Simulation summary

ordered Cd0.5Zn0.5SnO3 (No. 146) (R3 ordering, 50% unlike pairs) was studied in MACE-MPA-0 (machine-learned potential), where its energy per atom referenced to the R3-ordered phase with 46% unlike pairs equals 54.73 meV/atom.
NbLi2SbO6 (No. 146) (R3 ordering, 77% unlike pairs) was studied in DFT-r2SCAN (remark: doubtful: it includes the strain energy of another functional's geometry), where its energy per atom referenced to the R3-ordered phase with 46% unlike pairs equals -25.30 meV/atom.
Within DFT-PBE, BiNbLi2O6 (No. 146) (R3 ordering, 54% unlike pairs) (remark: doubtful: it includes the strain energy of another functional's geometry) is found to have an energy per atom referenced to the R3-ordered phase with 46% unlike pairs of 36.32 meV/atom.